According to DFT-r2SCAN, a neutral interstitial H atom (Hᵢ) in CaLa₆Te₈ (space group I4/mmm, No. 139) (30-site supercell) has a displacement d_max of the most displaced host atom of 0.331 Å.